Computed values

| Formula | System | Functional | Remark | Interaction energy (2 Å apart) [eV] |
|---|---|---|---|---|
| an isolated pair of neutral Co atoms | lowest electronic state found, relative to the separate atoms | scalar-relativistic ωB97M-V | not checked against measurements | -0.270 |